r2SCAN gives the silicon–vacancy pair moving on the indium sublattice in bixbyite In2O3 (-2 charge state) (remark: this method missed its lab check) a 3D migration barrier of 2.04 eV.